Computed values

According to r2SCAN meta-GGA, a neutral native P interstitial in stillwellite-type PbBPO<sub>5</sub> (24-atom cell) has a maximum displacement of a host atom from its unrelaxed position of 0.897 Å.